DFT results

Q: What does GGA-PBEsol give for TiCo$_{2}$IrSi$_{5}$ (P3m1, #156) (+1% equibiaxial strain in (0001))?
A: The calculated energy band gap is 0.00 eV.

Q: What does r2SCAN-L give for InGa$_{5}$AsSb$_{5}$ (P3m1, #156) (under uniaxial strain of +2.4% in the [0001] direction, other dimensions fixed)?
A: The calculated energy band gap is 0.00 eV.